{"formula": "FeNaCs₂F₆", "sg": "Fm-3m", "xc": "r2SCAN+U", "lowest optical vibration at Γ in either order [cm⁻¹]": 82, "spin-phonon shift at Γ [cm⁻¹]": 1}